DFT results

PtAl₃ (space group P2₁/m) / r²SCAN / mean distance from the Pt site to its 12 nearest neighbours 2.804 Å